{"formula": "MAB phase Mn₂AlB₂", "xc": "r²SCAN, for the best-conducting or the mean polarisation", "remark": "above a zero of ε1 at 1.68 eV that is too damped to count", "lowest plasmon energy (best-conducting or mean polarization) [eV]": 22.91}
{"formula": "Sb₄PSe₇", "sg": "P3̄m1", "xc": "r²SCAN, for the best-conducting or the mean polarisation", "remark": "above a zero of ε1 at 0.36 eV that is too damped to count", "lowest plasmon energy (best-conducting or mean polarization) [eV]": 18.23}
{"formula": "Bi₄Sb₃Te", "sg": "Pm", "xc": "r²SCAN+rVV10, for the best-conducting or the mean polarisation", "lowest plasmon energy (best-conducting or mean polarization) [eV]": 14.88}
{"formula": "La₂CoSb₄", "sg": "P4̄m2", "xc": "r²SCAN, for the best-conducting or the mean polarisation", "remark": "above a zero of ε1 at 2.56 eV that is too damped to count", "lowest plasmon energy (best-conducting or mean polarization) [eV]": 14.24}
{"formula": "simple cubic BaBiO₃", "case": "wavelength: 633, thickness: 10", "xc": "PBEsol, for the best-conducting or the mean polarisation", "lowest plasmon energy (best-conducting or mean polarization) [eV]": 1.66, "photon energy for an interband contribution of 1 to the imaginary permittivity (light polarized along the best-conducting direction or polarization-averaged) [eV]": 2.38}
{"formula": "YRh₂Zn₃", "sg": "P6/mmm", "xc": "r²SCAN, for the best-conducting or the mean polarisation", "remark": "above a zero of ε1 at 6.15 eV that is too damped to count", "lowest plasmon energy (best-conducting or mean polarization) [eV]": 12.31}
{"formula": "KBa₂Nb₃O₉", "sg": "P3̄m1", "case": "wavelength: 1000, thickness: 10", "xc": "r²SCAN, for the best-conducting or the mean polarisation", "lowest plasmon energy (best-conducting or mean polarization) [eV]": 1.94}
{"formula": "ScTiAs", "sg": "P4/nmm", "case": "wavelength: 633, thickness: 10", "xc": "PBEsol, for the best-conducting or the mean polarisation", "remark": "above a zero of ε1 at 0.94 eV that is too damped to count", "lowest plasmon energy (best-conducting or mean polarization) [eV]": 17.51}
{"formula": "Li3YIn4", "sg": "Im-3m", "xc": "r²SCAN+rVV10, for the best-conducting or the mean polarisation", "remark": "above a zero of ε1 at 0.53 eV that is too damped to count", "lowest plasmon energy (best-conducting or mean polarization) [eV]": 12.05}
{"formula": "NbZn2Ga", "sg": "P4/mmm", "xc": "r²SCAN+rVV10, for the best-conducting or the mean polarisation", "remark": "above a zero of ε1 at 1.18 eV that is too damped to count", "lowest plasmon energy (best-conducting or mean polarization) [eV]": 15.80}
{"formula": "Nb₃Mo₃AlSn", "sg": "Pmm2", "xc": "r²SCAN+rVV10, for the best-conducting or the mean polarisation", "remark": "above a zero of ε1 at 0.54 eV that is too damped to count", "lowest plasmon energy (best-conducting or mean polarization) [eV]": 20.29}
{"formula": "Y₄GaN₃", "sg": "P6₃/mmc", "xc": "r²SCAN, for the best-conducting or the mean polarisation", "remark": "above a zero of ε1 at 1.04 eV that is too damped to count", "lowest plasmon energy (best-conducting or mean polarization) [eV]": 13.07}
{"formula": "purple bronze TlMo₆O₁₇", "xc": "r²SCAN, for the best-conducting or the mean polarisation", "remark": "above a zero of ε1 at 1.09 eV that is too damped to count", "lowest plasmon energy (best-conducting or mean polarization) [eV]": 1.97}
{"formula": "MnFe₄Ga", "sg": "P1̄", "xc": "r²SCAN, for the best-conducting or the mean polarisation", "remark": "above a zero of ε1 at 6.27 eV that is too damped to count", "lowest plasmon energy (best-conducting or mean polarization) [eV]": 15.97}
{"formula": "ThMnAl", "sg": "Imma", "xc": "r²SCAN, for the best-conducting or the mean polarisation", "lowest plasmon energy (best-conducting or mean polarization) [eV]": 14.34}
{"formula": "Ho4GeSi3", "sg": "Pmm2", "xc": "r²SCAN, for the best-conducting or the mean polarisation", "remark": "above a zero of ε1 at 1.54 eV that is too damped to count", "lowest plasmon energy (best-conducting or mean polarization) [eV]": 15.27}
{"formula": "ordered ScSe₀.₇₅S₀.₂₅", "sg": "Cmmm", "xc": "r²SCAN, for the best-conducting or the mean polarisation", "lowest plasmon energy (best-conducting or mean polarization) [eV]": 2.57}
{"formula": "Fe5Co4", "sg": "I4/mmm", "xc": "r²SCAN, for the best-conducting or the mean polarisation", "remark": "above a zero of ε1 at 2.43 eV that is too damped to count", "lowest plasmon energy (best-conducting or mean polarization) [eV]": 6.96}
{"formula": "ScPdGe", "sg": "P6̄2m", "xc": "r²SCAN, for the best-conducting or the mean polarisation", "remark": "above a zero of ε1 at 1.58 eV that is too damped to count", "lowest plasmon energy (best-conducting or mean polarization) [eV]": 15.98}
{"formula": "V₂BC", "sg": "Cmcm", "xc": "r²SCAN, for the best-conducting or the mean polarisation", "remark": "above a zero of ε1 at 1.04 eV that is too damped to count", "lowest plasmon energy (best-conducting or mean polarization) [eV]": 12.01}
{"formula": "CoTi₄S₈", "sg": "C2/m", "xc": "r²SCAN, for the best-conducting or the mean polarisation", "remark": "above a zero of ε1 at 0.59 eV that is too damped to count", "lowest plasmon energy (best-conducting or mean polarization) [eV]": 20.98}
{"formula": "Li₂CuSn₂", "sg": "I4₁/amd", "xc": "r²SCAN+rVV10, for the best-conducting or the mean polarisation", "remark": "above a zero of ε1 at 1.73 eV that is too damped to count", "lowest plasmon energy (best-conducting or mean polarization) [eV]": 13.43}
{"formula": "K2Cr3Te6", "sg": "C2/m", "xc": "r²SCAN+rVV10, for the best-conducting or the mean polarisation", "lowest plasmon energy (best-conducting or mean polarization) [eV]": 0.97}
{"formula": "MgZn2Sb2", "sg": "P-3m1", "xc": "r²SCAN, for the best-conducting or the mean polarisation", "remark": "above a zero of ε1 at 0.48 eV that is too damped to count", "lowest plasmon energy (best-conducting or mean polarization) [eV]": 13.91}